Calculated properties

## α-Al2O3 in R-3c, Ga–O defect pair (Ga_Al–O_i), charge +1, spin 1/2, about C1 symmetry, nucleus: O with 1 O at 1.32 Å and 2 Al at 1.88 to 2.03 Å, 1.32 Å from the atom with the most spin
HSE06 results
spin-up minus spin-down p occupation in the atom's PAW sphere: 0.229 electrons

## monoclinic ZrO2 in P21/c, Sc on Zr's site next to a vacancy of O, charge 0, spin 1/2, on the O site with 3 Zr at a mean 2.09 Å, about C1 symmetry, nucleus: O with 3 Zr at 2.11 to 2.30 Å and 1 Sc at 2.22 Å, 4.44 Å from the atom with the most spin
HSE06 results
spin-up minus spin-down p occupation in the atom's PAW sphere: 0.013 electrons

## hexagonal La2O3 in P-3m1, substitutional Fe on the La site (Fe_La), charge 0, spin 5/2, about C3v symmetry, nucleus: O with 1 Fe at 1.90 Å and 3 La at 2.51 to 2.59 Å, 1.9 Å from the atom with the most spin, mean of 3 alike
HSE06 results
spin-up minus spin-down p occupation in the atom's PAW sphere: 0.149 electrons

## α-quartz SiO2, Zr–F defect pair (Zr_Si–F_i), charge 0, spin 1/2, about C1 symmetry, nucleus: O with 1 Si at 1.67 Å and 1 Zr at 2.16 Å, with the most spin
HSE06 results
spin-up minus spin-down p occupation in the atom's PAW sphere: 0.626 electrons

## HfSiO4 in I41/amd, B–Si defect pair (B_Si–Si_Hf), charge 0, spin 1/2, about C1 symmetry, nucleus: O with 2 Si at 1.67 to 1.86 Å and 1 Hf at 2.24 Å, 2.48 Å from the atom with the most spin
HSE06 results
remark: a lower, rearranged state exists
spin-up minus spin-down p occupation in the atom's PAW sphere: 0.031 electrons

## wurtzite ZnO in P63mc, Ag on Zn's site next to Mg on Zn's site, charge 0, spin 1/2, about C1 symmetry, nucleus: O with 1 Mg at 1.92 Å, 2 Zn at 1.97 to 1.99 Å and 1 Ag at 2.09 Å, 2.09 Å from the atom with the most spin
HSE06 results
spin-up minus spin-down p occupation in the atom's PAW sphere: 0.122 electrons

## w-AlN, Be–Zn defect pair (Be_Al–Zn_Al), charge +1, spin 3/2, about Cs symmetry, nucleus: N with 3 Al at 1.89 Å, with the most spin
HSE06 results
remark: a lower, rearranged state exists; a state with opposed spins is lower; the ground state is unsure
spin-up minus spin-down p occupation in the atom's PAW sphere: 0.494 electrons

## InGaZnO4 in P2/m, O vacancy (V_O), Ga and Zn ordered in rows, charge +1, spin 1/2, on the O site with 3 In and 1 Zn at a mean 2.12 Å, about Cs symmetry, nucleus: O with 1 Zn at 2.03 Å and 3 In at 2.13 to 2.19 Å, 3.94 Å from the atom with the most spin
HSE06 results
remark: this charge is never the stable one
spin-up minus spin-down p occupation in the atom's PAW sphere: 0.047 electrons

## hexagonal GeO2, Si–Y defect pair (Si_Ge–Y_Ge), charge 0, spin 1/2, about C1 symmetry, nucleus: O with 1 Ge at 1.70 Å and 1 Y at 2.08 Å, 2.87 Å from the atom with the most spin
HSE06 results
remark: a lower, rearranged state exists
spin-up minus spin-down p occupation in the atom's PAW sphere: 0.040 electrons

## MgO in Fm-3m, Hf on Mg's site, charge 0, spin 1, about C2h symmetry, nucleus: O with 5 Mg at 2.04 to 2.13 Å and 1 Hf at 2.19 Å, 2.19 Å from the atom with the most spin, mean of 2 alike
HSE06 results
spin-up minus spin-down p occupation in the atom's PAW sphere: 0.018 electrons

## monoclinic HfO2 in P21/c, S–Sr defect pair (S_O–Sr_Hf), charge -1, spin 1/2, on the O site with 3 Hf at a mean 2.08 Å, about C1 symmetry, nucleus: O with 3 Hf at 2.06 to 2.25 Å and 1 S at 2.33 Å, 2.33 Å from the atom with the most spin
HSE06 results
remark: this charge is never the stable one
spin-up minus spin-down p occupation in the atom's PAW sphere: 0.244 electrons

## BN in F-43m, S–vacancy defect pair (S_N–V_B), charge +1, spin 1/2, about Cs symmetry, nucleus: N with 3 B at 1.53 to 1.55 Å, with the most spin, mean of 2 alike
HSE06 results
remark: may be spin-contaminated
spin-up minus spin-down p occupation in the atom's PAW sphere: 0.438 electrons

## wurtzite GaN in P63mc, Li–O defect pair (Li_Ga–O_N), charge 0, spin 1/2, about Cs symmetry, nucleus: N with 4 Ga at 1.95 to 1.96 Å, 2.99 Å from the atom with the most spin, mean of 2 alike
HSE06 results
spin-up minus spin-down p occupation in the atom's PAW sphere: 0.033 electrons

## β-Ga2O3 in C2/m, Li on Ga's site next to S on O's site, charge +1, spin 1/2, on the Ga site with 4 O at a mean 1.84 Å and the O site with 3 Ga at a mean 1.91 Å, about C1 symmetry, nucleus: O with 1 Li at 1.79 Å and 2 Ga at 1.79 to 1.84 Å, 2.78 Å from the atom with the most spin
HSE06 results
remark: this charge is never the stable one
spin-up minus spin-down p occupation in the atom's PAW sphere: 0.026 electrons

## HfZrO4 in Pc, Sc–Ta defect pair (Sc_Hf–Ta_Hf), polar orthorhombic phase, Hf and Zr in alternate (001) planes, charge -1, spin 1/2, about C1 symmetry, nucleus: O with 1 Ta at 2.05 Å, 1 Zr at 2.13 Å and 1 Hf at 2.15 Å, 2.05 Å from the atom with the most spin
HSE06 results
spin-up minus spin-down p occupation in the atom's PAW sphere: 0.003 electrons

## cubic Y2O3 in Ia-3, Ge on Y's site next to Ge on Y's site, charge +1, spin 1/2, on the Y site with 6 O at a mean 2.28 Å and the Y site with 6 O at a mean 2.28 Å, about C1 symmetry, nucleus: O with 1 Ge at 1.89 Å and 3 Y at 2.37 to 2.47 Å, 1.89 Å from the atom with the most spin
HSE06 results
remark: this charge is never the stable one
spin-up minus spin-down p occupation in the atom's PAW sphere: 0.082 electrons

## bixbyite In2O3 in Ia-3, Ga–O defect pair (Ga_In–O_i), charge +1, spin 1/2, on the In site with 6 O at a mean 2.19 Å, about C1 symmetry, nucleus: O with 1 O at 1.32 Å and 2 In at 2.23 Å, 1.32 Å from the atom with the most spin
HSE06 results
spin-up minus spin-down p occupation in the atom's PAW sphere: 0.297 electrons